Simulation summary

WInO4 [Cmmm, No. 65], (010) surface, 14.1 Å film / HSEsol / mean density of states in a window of roughly ±0.2 eV centred on EF 0.258 states/eV per atom
SnSi3C [Imm2, No. 44], (010) surface, 7.5 Å film / r2SCAN+SOC / mean density of states in a window of roughly ±0.2 eV centred on EF 0.156 states/eV per atom
IrPt8 [I4/mmm], (110) surface, 5.9 Å film / HISS / mean density of states in a window of roughly ±0.2 eV centred on EF 0.713 states/eV per atom
LaRhGa, (10-10) slab, about 12 Å thick (on the ordered crystal's own axes), with Zr for the outermost La / hybrid DFT (HSE06) / mean density of states in a window of roughly ±0.2 eV centred on EF 0.485 states/eV per atom
TiVGe [I4/mmm, No. 139], (001) surface, 20.8 Å film / optB88-vdW / mean density of states in a window of roughly ±0.2 eV centred on EF 0.741 states/eV per atom
Nb2S [C2/m], (100) surface, 20.4 Å film / r2SCAN+SOC / mean density of states in a window of roughly ±0.2 eV centred on EF 0.531 states/eV per atom
LaAu2ZnAl2 [P-3m1], (11-20) surface, 6.6 Å film / WC / mean density of states in a window of roughly ±0.2 eV centred on EF 0.656 states/eV per atom
VMo, (001) film, about 12 Å thick ({100} on the underlying cubic axes), with Cr for the outermost Mo / DFT-PBEsol (remark: doubtful) / mean density of states in a window of roughly ±0.2 eV centred on EF 0.966 states/eV per atom / electron spin polarization in an energy window around EF 20.30 % / largest local magnetic moment (spin contribution) 2.022 μ_B
La2PtPd2 [Immm], (100) surface, 12.4 Å film / rev-vdW-DF2 (remark: doubtful) / mean density of states in a window of roughly ±0.2 eV centred on EF 0.552 states/eV per atom
Sc5RhGa4 [P4/mmm, No. 123], (110) surface, 9.3 Å film / r2SCAN-L / mean density of states in a window of roughly ±0.2 eV centred on EF 0.747 states/eV per atom
MoIr2 [I41/amd, No. 141], (001) surface, 5.8 Å film / r2SCAN+SOC / mean density of states in a window of roughly ±0.2 eV centred on EF 1.226 states/eV per atom
TiNi2Ga [P4/mmm, No. 123] / DFT (r2SCAN) / mean density of states in a window of roughly ±0.2 eV centred on EF 0.738 states/eV per atom / average Fermi velocity 2.905 10⁵ m/s
ScRhCoIn [F-43m], (110) surface, 11.0 Å film / DFT (LDA) (remark: doubtful) / mean density of states in a window of roughly ±0.2 eV centred on EF 0.628 states/eV per atom
RhIn4 [P4/mmm, No. 123], (001) surface, 12.0 Å film / r2SCAN+rVV10 (remark: doubtful) / mean density of states in a window of roughly ±0.2 eV centred on EF 0.441 states/eV per atom
BaAg5Ga2 [Immm, No. 71], (010) surface, 7.5 Å film / DFT-PBEsol (remark: doubtful) / mean density of states in a window of roughly ±0.2 eV centred on EF 0.486 states/eV per atom
MnPt7Si2 [I4/mmm, No. 139] / hybrid DFT (HSE06) (remark: not the ground state) / mean density of states in a window of roughly ±0.2 eV centred on EF 0.324 states/eV per atom / electron spin polarization in an energy window around EF -15.31 % / largest local magnetic moment (spin contribution) 4.439 μ_B
FeCo4Ni2 [R3m, No. 160], (11-20) surface, 3.7 Å film / DFT (r2SCAN) / mean density of states in a window of roughly ±0.2 eV centred on EF 0.794 states/eV per atom / electron spin polarization in an energy window around EF -69.40 % / largest local magnetic moment (spin contribution) 3.230 μ_B
NiV2Se4 [C2/m], (010) surface, 8.3 Å film / r2SCAN+rVV10 / mean density of states in a window of roughly ±0.2 eV centred on EF 0.753 states/eV per atom
Mg4Pd5Au [P4/mmm, No. 123], (110) surface, 6.8 Å film / HSE03 / mean density of states in a window of roughly ±0.2 eV centred on EF 0.276 states/eV per atom
Rh5Pt4 [I4/mmm, No. 139], (001) surface, 5.8 Å film / DFT (r2SCAN) (remark: doubtful) / mean density of states in a window of roughly ±0.2 eV centred on EF 1.694 states/eV per atom
TiRh2, (010) slab, about 12 Å thick / DFT (LDA) / mean density of states in a window of roughly ±0.2 eV centred on EF 0.850 states/eV per atom
Mo2Ru3Ni [P3m1, No. 156], (11-20) surface, 8.1 Å film / hybrid DFT (HSE06) / mean density of states in a window of roughly ±0.2 eV centred on EF 0.728 states/eV per atom
Ti2Te3 [C2/m, No. 12] / r2SCAN+SOC / mean density of states in a window of roughly ±0.2 eV centred on EF 0.720 states/eV per atom
Ti2WB2 [P4/mbm, No. 127], (100) surface, 6.0 Å film / DFT-PBEsol / mean density of states in a window of roughly ±0.2 eV centred on EF 0.704 states/eV per atom